Simulation summary

Hf6AlSiC4 (P-6m2, hexagonal); revPBE; volume 15 Å³ per atom